DFT results

Formula; Space group; Method; Result; experiment
PtCr2Te6; #162; r2SCAN with spin–orbit coupling; "MCA constant -3.25 MJ/m³; magnetocrystalline anisotropy energy -2.4 meV per magnetic atom"; -
MnNi9Si2; P4/mmm; r2SCAN with spin–orbit coupling; "MCA constant -0.067 MJ/m³; magnetocrystalline anisotropy energy -0.027 meV per magnetic atom"; -
Fe4NiRh5; P4/mmm; r2SCAN with spin–orbit coupling; "MCA constant 0.27 MJ/m³; magnetocrystalline anisotropy energy 0.044 meV per magnetic atom; μ₀H_a 0.39 T; magnetic hardness parameter κ 0.34; theoretical maximum energy product 414 kJ/m³"; -
Ta3Fe8Al; P3m1; r2SCAN with spin–orbit coupling; "MCA constant 1.41 MJ/m³; magnetocrystalline anisotropy energy 0.17 meV per magnetic atom; μ₀H_a 3.1 T; magnetic hardness parameter κ 1.15; theoretical maximum energy product 267 kJ/m³"; -
Ni2Pd4Pt3; C2/m; r2SCAN with spin–orbit coupling; "MCA constant 0.97 MJ/m³; magnetocrystalline anisotropy energy 0.39 meV per magnetic atom; μ₀H_a 6.5 T; magnetic hardness parameter κ 2.93; theoretical maximum energy product 28 kJ/m³"; -
VRh2Pt4; #12; r2SCAN with spin–orbit coupling; "MCA constant 0.37 MJ/m³; magnetocrystalline anisotropy energy 0.23 meV per magnetic atom"; -
Mn2FeZnN; #123; r2SCAN with spin–orbit coupling; "MCA constant 0.052 MJ/m³; magnetocrystalline anisotropy energy 0.0064 meV per magnetic atom"; -
V5CrRu2; I4/mmm; r2SCAN with spin–orbit coupling; "MCA constant 0.052 MJ/m³; magnetocrystalline anisotropy energy 0.017 meV per magnetic atom"; -
Hf3Mn2Fe7; #166; r2SCAN with spin–orbit coupling; "MCA constant -1.99 MJ/m³; magnetocrystalline anisotropy energy -0.23 meV per magnetic atom"; -
Fe4Ni15Cu; #123; r2SCAN with spin–orbit coupling; "MCA constant -0.19 MJ/m³; magnetocrystalline anisotropy energy -0.014 meV per magnetic atom"; -
CoNi; #59; r2SCAN with spin–orbit coupling; "MCA constant 0.37 MJ/m³; magnetocrystalline anisotropy energy 0.024 meV per magnetic atom; μ₀H_a 0.65 T; magnetic hardness parameter κ 0.48; theoretical maximum energy product 397 kJ/m³"; "Co0.5Ni0.5 (alloy, Fm-3m): magnetic anisotropy constant -0.0108 MJ/m³ (293 K, K1; composition in %)"
MnSnBr4; C2/m; r2SCAN with spin–orbit coupling; "MCA constant 0.0003 MJ/m³; magnetocrystalline anisotropy energy 0.0004 meV per magnetic atom"; -